## ordered AlAs₀.₅Sb₀.₅ [P3m1]
PET-MAD-S 1.6 (machine-learned potential) results
lowest zone-center optical phonon frequency (negative if imaginary): 64.13 cm^-1
average lattice thermal conductivity at room temperature: 36.49 W/m-K
lattice thermal conductivity κ⊥ (normal to c) at room temperature: 38.66 W/m-K
lattice thermal conductivity in the c direction at room temperature: 32.16 W/m-K
mean κ_lat of the monoisotopic crystal at room temperature: 37.21 W/m-K

## Sc₃S₂ [R3̄m], +2.4% uniaxial strain along [0001], other dimensions held
SCAN+rVV10 results
density of states N(E) averaged over approximately EF ± 0.2 eV: 0.853 states/eV per atom

## CaCuAs [P63/mmc]
HISS results
theoretical E_gap: 0.9 eV

## Cd₃PbS₄ [Pm3̄m]
HSE06 results
volume per atom: 22 A^3/atom

## perovskite YRuO₃, +0.8% biaxial strain in the (010) plane
PBEsol results
volume per atom: 11 A^3/atom

## ordered In₀.₇₅Ga₀.₂₅Bi [I4̄2m]
PBEsol results
volume per atom: 36 A^3/atom

## SrMgCuSi₂ [I4̄m2]
PBEsol results
theoretical E_gap: 0.0 eV

## Bi₂O₂S (bismuth oxysulfide) [P3̄m1], -1% biaxial strain in the (0001) plane
AM05 results
remark: without LO-TO splitting
maximum zone-center phonon frequency (no LO-TO splitting): 382 cm^-1

## Al₄BP₅ [R3m]
LAK results
harmonic mean of the directional hole effective masses: 0.384 m_e

## SrSb₂HfO₆ [R3]
r2SCAN results
crystal density: 5.529 g cm⁻³
avg. NN distance rNN: 2.033 Å
a-axis length: 6.136 Å
c: 16.74 Å
mean distance between the antimony site and the 6 closest atoms: 2.615 Å

## Hf₃GeO₈ [Pmmm]
WC results
theoretical E_gap: 1.6 eV

## ordered LaRuSi₀.₂₅Ge₀.₇₅ [I4mm]
PET-OMAD-S (machine-learned potential) results
polycrystalline transverse sound velocity: 1.974 km/s
Debye temperature from elastic constants: 237.5 K

## Sr₂Au₂Sn [C2/m]
HSE06 results
density of states N(E) averaged over approximately EF ± 0.4 eV: 0.239 states/eV per atom
ω_max(Γ) of the simulation cell: 135.2 cm^-1

## TaTiGe₂Si₂ [Amm2]
PET-MAD-S 1.6 (machine-learned potential) results
bulk elastic modulus: 139 GPa

## V₁₀CuAg [C2/m]
PET-MAD-S 1.6 (machine-learned potential) results
volume per atom: 13 A^3/atom

## Ba₂LaNbO₆ [R3̄], -0.8% biaxial strain in the (0001) plane
r2SCAN results
strain-induced change in total energy: 1.430 meV per atom
mean in-plane stress σ∥ (positive = tensile): -1.741 GPa

## half-Heusler TaRhSn
r2SCAN results
lowest zone-center optical phonon frequency (negative if imaginary): 162.0 cm^-1
average lattice thermal conductivity at room temperature: 19.21 W/m-K
mean κ_lat of the monoisotopic crystal at room temperature: 19.60 W/m-K

## YScCSe [P-3m1]
vdW-DF results
formation enthalpy: -1.3 eV per atom

## B3N2P [Imm2], +3.6% biaxial strain in the (100) plane
PBEsol results
remark: doubtful: the gap is so narrow that the bands may be crossed or inverted
theoretical E_gap: 0.1 eV

## Ru2Co2Ni [P2/m], -3% biaxial strain in the (001) plane
LDA results
net magnetization: 0.7 μB/atom

## CaMgCu [I4mm]
HSE06 results
bulk elastic modulus: 37 GPa

## SrPb₂S₃ [P3̄m1], on the lattice of SrPb2Se3
PBE0-1/3 results
theoretical E_gap: 2.9 eV

## CsRbLi2Sn2S4 [Cm]
MACE-MPA-0 (machine-learned potential) results
formation enthalpy: -1.0 eV per atom

## Sn₃Ge₂Pb₇ [Cm]
PET-OMat-S (machine-learned potential) results
volume per atom: 38 A^3/atom

## Ti₅Ru [Cmmm]
LDA results
theoretical E_gap: 0.0 eV

## H3F2 [P1], at 4.5 GPa
rVV10 results
theoretical E_gap: 8.2 eV

## Ba2CdIn2O6 [C2/m]
HISS results
volume per atom: 18 A^3/atom

## VWRhPt [Pmmm]
HSEsol results
volume per atom: 14 A^3/atom

## In₄BiSb₂Se [I4̄2m]
BEEF-vdW results
density of states N(E) averaged over approximately EF ± 0.2 eV: 0.278 states/eV per atom

## ordered Zn₀.₂₅Cd₀.₇₅S [I4̄2m]
PBEsol results
volume per atom: 23 A^3/atom

## Ni3Zn3Ge [R-3m]
PBEsol results
volume per atom: 13 A^3/atom

## AgNi₇ [P4/mmm]
r2SCAN results
lowest zone-center optical phonon frequency (negative if imaginary): 73.96 cm^-1